Computed values

crystal; system; method; remark; result
amorphous indium zinc oxide with an atomic In:Zn ratio of 1:1; "In atom (bonded to 6 O; 3.57 Å from the defect) at interstitial H (charge -1; as a hydroxyl; nearest metals In at 2.6 Å, Zn at 2.6 Å, In at 2.6 Å, In at 2.9 Å and Zn at 2.9 Å)"; r2SCAN; "such values missed their lab check, which had only other elements; a learned potential made the glass; metals trap two of the electrons, and in HSE06 such forms are almost never as stable as charge +1; includes a lasting rearrangement of the glass; the sign means little, as η is near 1"; "¹¹⁵In quadrupolar coupling constant C_Q 194 MHz; quadrupole asymmetry parameter η 0.97"
amorphous InGaZnO_x (In/Ga/Zn molar ratio 3/1/1); "In atom (bonded to 6 O; 3.71 Å from the defect) (the higher in coupling of 2 such) at an O vacancy holding one H (charge -1; as H on metal; the missing O was bonded to 2 In, 1 Ga and 1 Zn; nearest metals Zn at 2.0 Å, Ga at 2.1 Å, In at 2.3 Å, In at 2.5 Å and In at 3.2 Å)"; r2SCAN; "such values missed their lab check, which had only other elements; a learned potential made the glass; it may ionize in a larger cell; metals trap two of the electrons, and in HSE06 such forms are almost never as stable as charge +1"; "¹¹⁵In quadrupolar coupling constant C_Q 212 MHz; quadrupole asymmetry parameter η 0.10"
amorphous indium gallium oxide with an atomic In:Ga ratio of 1:2; "In atom (bonded to 6 O; 2.82 Å from the defect) at interstitial H (charge -1; as H on metal; nearest metals Ga at 1.6 Å, Ga at 2.2 Å, Ga at 2.6 Å, In at 2.8 Å and Ga at 3.1 Å)"; LAK on r2SCAN geometries; "such values missed their lab check, which had only other elements; a learned potential made the glass; usually not the lowest form at this charge"; ¹¹⁵In quadrupolar coupling constant C_Q 135 MHz
amorphous indium zinc oxide with an atomic In:Zn ratio of 2:1; "In atom (bonded to 6 O; 2.72 Å from the defect) at interstitial H (charge -1; as H on metal; nearest metals Zn at 1.7 Å, In at 1.9 Å, In at 2.7 Å, In at 3.1 Å and In at 3.2 Å)"; LAK on r2SCAN geometries; "such values missed their lab check, which had only other elements; a learned potential made the glass; usually not the lowest form at this charge"; ¹¹⁵In quadrupolar coupling constant C_Q -325 MHz
amorphous In-Ga oxide (In:Ga = 2:1); "In atom (bonded to 4 O; 3.43 Å from the defect) at an O vacancy holding one H (charge -1; as H on metal; the missing O was bonded to 4 In; nearest metals In at 2.0 Å, In at 2.2 Å, In at 2.4 Å, In at 2.6 Å and Ga at 3.4 Å)"; r2SCAN; "such values missed their lab check, which had only other elements; a learned potential made the glass; it may ionize in a larger cell; metals trap two of the electrons, and in HSE06 such forms are almost never as stable as charge +1; includes a lasting rearrangement of the glass"; "¹¹⁵In quadrupolar coupling constant C_Q -121 MHz; quadrupole asymmetry parameter η 0.74"
amorphous indium gallium oxide with an atomic In:Ga ratio of 3:1; "In atom (bonded to 5 O; 2.55 Å from the defect) at interstitial H (charge +1; as a hydroxyl; nearest metals In at 2.4 Å, In at 2.6 Å, In at 2.6 Å, In at 2.8 Å and In at 2.9 Å)"; HSE06 on r2SCAN geometries; "such values missed their lab check, which had only other elements; a learned potential made the glass"; ¹¹⁵In quadrupolar coupling constant C_Q -206 MHz
amorphous In-Ga-Zn oxide (In:Ga:Zn = 10:1:1); "In atom (bonded to 5 O; to 6 O without the defect; 2.40 Å from the defect) at an O vacancy (charge 0; the missing O was bonded to 4 In; nearest metals In at 1.5 Å, In at 1.9 Å, In at 2.4 Å, In at 2.6 Å and In at 3.7 Å)"; r2SCAN; "such values missed their lab check, which had only other elements; a learned potential made the glass; includes a lasting rearrangement of the glass"; "¹¹⁵In quadrupolar coupling constant C_Q 147 MHz; quadrupole asymmetry parameter η 0.81"
amorphous indium zinc oxide with an atomic In:Zn ratio of 5:1; "In atom (neighbours O at 2.04, 2.11, 2.31 and 2.39 Å; H at 1.78 Å; nearest metal In at 3.23 Å; 1.78 Å from the defect) at an O vacancy holding one H (charge +1; as H on metal; the missing O was bonded to 3 In; nearest metals In at 2.1 Å, In at 2.3 Å, In at 2.4 Å, Zn at 3.1 Å and In at 3.8 Å)"; r2SCAN; "such values missed their lab check, which had only other elements; a learned potential made the glass; the sign means little, as η is near 1"; "¹¹⁵In quadrupolar coupling constant C_Q 331 MHz; quadrupole asymmetry parameter η 0.91"
amorphous In-Ga-Zn oxide (In:Ga:Zn = 4:1:1); "In atom (bonded to 5 O; 3.08 Å from the defect) at an O vacancy holding one H (charge +1; as H on metal; the missing O was bonded to 3 In; nearest metals In at 2.1 Å, In at 2.3 Å, In at 2.5 Å, In at 3.1 Å and In at 3.2 Å)"; r2SCAN; "such values missed their lab check, which had only other elements; a learned potential made the glass"; "¹¹⁵In quadrupolar coupling constant C_Q 327 MHz; quadrupole asymmetry parameter η 0.45"
amorphous In-Ga oxide (In:Ga = 1:1); "In atom (bonded to 4 O and 1 H; to 5 O without the defect; 1.84 Å from the defect) at an O vacancy holding one H (charge +1; as H on metal; the missing O was bonded to 1 In and 2 Ga; nearest metals Ga at 1.6 Å, In at 2.1 Å, Ga at 2.1 Å, In at 3.5 Å and Ga at 3.7 Å)"; r2SCAN; "such values missed their lab check, which had only other elements; a learned potential made the glass"; "¹¹⁵In quadrupolar coupling constant C_Q 247 MHz; quadrupole asymmetry parameter η 0.30"
amorphous In-Ga-Zn oxide (In:Ga:Zn = 3:2:1); "In atom (bonded to 6 O; 3.77 Å from the defect) at an O vacancy (charge +2; the missing O was bonded to 1 In, 1 Ga and 1 Zn; nearest metals Ga at 2.1 Å, Zn at 2.1 Å, In at 2.2 Å, Ga at 3.1 Å and Ga at 3.3 Å)"; HSE06 on r2SCAN geometries; "such values missed their lab check, which had only other elements; a learned potential made the glass; the sign means little, as η is near 1"; ¹¹⁵In quadrupolar coupling constant C_Q 290 MHz
amorphous In-Ga-Zn oxide (In:Ga:Zn = 2:3:1); "In atom (bonded to 5 O; to 6 O without the defect; 2.53 Å from the defect) at an O vacancy (charge +2; the missing O was bonded to 2 In and 2 Ga; nearest metals Ga at 2.2 Å, In at 2.4 Å, In at 2.5 Å, Ga at 3.0 Å and Ga at 3.3 Å)"; LAK on r2SCAN geometries; "such values missed their lab check, which had only other elements; a learned potential made the glass"; ¹¹⁵In quadrupolar coupling constant C_Q 310 MHz